Simulation summary

S3Sc8Se6Te3 in P2/m by HSE06+D3 -> formation energy referenced to the R-3m phases of Sc4Se3Te3 and Sc4Se3S3 19.89 meV/atom